Calculations on the (110) surface of Sc5AuCu4 [P4/mmm] (9.2 Å film) with r²SCAN yield a surface energy γ of 1.34 J/m2.

With MEAM (force field), we obtain for the (110) facet of Cr1 Mn2 Ni1 [Fm-3m, #225] (film thickness 8.0 Å) a surface energy γ of 1.49 J/m2.

With r²SCAN, we obtain for the (100) facet of Mo4 Nb1 Ti1 [Cmmm, #65] (film thickness 8.9 Å) a surface energy γ of 2.75 J/m2.

Calculations on the (11-20) facet of In2 N1 Ti2 [R-3m, #166] (film thickness 7.8 Å) with AM05 (remark: doubtful: it includes the strain energy of another functional's geometry) yield a surface energy γ of 1.49 J/m2.